HSE06 gives the (100) face of YbMgGe in Pnma, no. 62 (film thickness 3.6 Å) (remark: doubtful: this k-mesh is coarse for a metal) a CBM depth below vacuum of 2.24 eV. N12-SX gives the (100) face of NaBeP in P4/nmm, no. 129 (film thickness 11.2 Å) a CBM depth below vacuum of 1.78 eV. PBEsol predicts that the (112̄0) face of Ga₃NPSb in P3m1, no. 156 (film thickness 5.6 Å) has a CBM depth below vacuum of 4.48 eV. LDA predicts that the (100) face of MgAg₂TiS₄ in I4̄, no. 82 (film thickness 14.1 Å) has a CBM depth below vacuum of 4.93 eV. N12-SX predicts that the (112̄0) face of HgIn₄P₄S in R3m, no. 160 (film thickness 8.3 Å) has a CBM depth below vacuum of 3.58 eV. EV93 gives the (112̄0) face of CaCu₂S₂ in P3̄m1, no. 164 (film thickness 15.4 Å) a CBM depth below vacuum of 2.23 eV. r2SCAN gives the (100) surface of BiGaO3 in Pnma (8.4 Å film) a CBM depth below vacuum of 3.01 eV. PBEsol gives the (001) face of BaSO₄ in Pnma, no. 62 (film thickness 10.7 Å) a CBM depth below vacuum of 1.27 eV.